{"formula": "orthorhombic ordered BaZr0.5Ti0.5O3", "sg": "Amm2", "case": "(100) biaxial strain, ε∥ = +2%, ε⊥ = 0", "xc": "GGA-PBE", "minimum optical phonon frequency ω_min at the Γ point (imaginary modes negative) [cm⁻¹]": 69.67}